Simulation summary

crystal  space group  case  theory  remark  result
Nb4N3  I4/mmm  Na diffusing by the vacancy mechanism, on Nb's site, paired with a vacancy of Nb  r²SCAN  -  Bader charge of Na (in the lowest state) 0.80 e; magnetic moment of Na (in the lowest state) 0 μB; relaxation volume (in the lowest state) -2.3 Å³; shortest Na-N distance (in the lowest state) 2.25 Å
Al3Ni2  P-3m1  Na diffusing by the vacancy mechanism, on Al's site, paired with a vacancy of Al  r²SCAN  -  Bader charge of Na (at the transition state) 0.73 e; magnetic moment of Na (at the transition state) 0 μB; relaxation volume (at the transition state) 5.0 Å³; shortest Na-Ni distance (at the transition state) 2.51 Å; shortest Na-Al distance (at the transition state) 2.76 Å
aluminum nitride (AlN)  F-43m  Na interstitial at the (111) ISF, charge +1  r2SCAN (VASP)  -  Bader charge of Na (on the lowest site in the fault) 0.7 e; shortest Na-N distance (on the lowest site in the fault) 2.089 Å; Bader charge of Na (far from the fault) 0.7 e; shortest Na-Al distance (far from the fault) 2.125 Å
ditungsten carbide (W2C)  P-31m  Na_i migration  r²SCAN  -  Bader charge of Na (at the transition state) 0.68 e; magnetic moment of Na (at the transition state) 0 μB; relaxation volume (at the transition state) 15.3 Å³; shortest Na-W distance (at the transition state) 2.29 Å; shortest Na-C distance (at the transition state) 2.42 Å
an extra Na atom in amorphous HfO2  -  charge +1, mean over cells  r²SCAN  a learned potential made the glass  Bader charge of Na (at the start of migration) 0.87 e; net spin moment (at the start of migration) 0.0 μB; distance from Na to its nearest atom (at the start of migration) 2.22 Å; strain energy of the glass (at the start of migration) 0.42 eV